Q: What does DFT-r2SCAN give for MgGa6Al2 intermetallic [#15]?
A: The formation energy per atom is 0.0 eV atom⁻¹.

Q: What does DFT-r2SCAN give for the niobium manganese boride Nb2MnB2 [#71]?
A: The formation energy per atom is -0.6 eV atom⁻¹.

Q: What does r²SCAN+rVV10 give for the nickel manganese telluride NiMnTe4 [#10]?
A: The formation energy per atom is -0.3 eV atom⁻¹.

Q: What does DFT-r2SCAN give for the cerium platinum phosphide Ce2Pt8P [#38]?
A: The formation energy per atom is -1.0 eV atom⁻¹.

Task: estimate the DFT-r2SCAN result for the strontium rhodium antimonide Sr3Rh4Sb4 [#71].
Answer: formation energy per atom -0.8 eV atom⁻¹

Q: What does DFT-r2SCAN give for Sc5Ga2Te [I4/mcm]?
A: The formation energy per atom is -0.7 eV atom⁻¹.

Task: estimate the DFT-r2SCAN result for EuNNi2Si2 [#139].
Answer: formation energy per atom -0.9 eV atom⁻¹

Task: estimate the DFT-r2SCAN result for VFeCoRu intermetallic [#47].
Answer: formation energy per atom -0.1 eV atom⁻¹

Q: What does DFT-r2SCAN give for CaAuZn3 intermetallic [#107]?
A: The formation energy per atom is -0.4 eV atom⁻¹.

Task: estimate the r²SCAN+rVV10 result for the sodium lanthanum bismuth sulfide Na2LaBiS4 [#10].
Answer: formation energy per atom -1.5 eV atom⁻¹

Q: What does DFT-r2SCAN give for CeCu4Hg intermetallic [#216]?
A: The formation energy per atom is -0.2 eV atom⁻¹.

Q: What does r²SCAN+rVV10 give for NiO12S2 [#2]?
A: The formation energy per atom is -0.9 eV atom⁻¹.